We ran GGA-PBEsol on ordered AlP0.875As0.125 [Cm] (-1% biaxial strain in the (010) plane) and found that its hole mass (harmonic mean over directions) is 0.270 m_e, its energy relative to the unstrained cell is 2.273 meV/atom and its mean in-plane stress, positive in tension is -1.672 GPa.

We ran PW91 on TlCuI3 [P63/mmc] and found that its density of states within about 0.2 eV of the Fermi level is 0.618 states/eV per atom.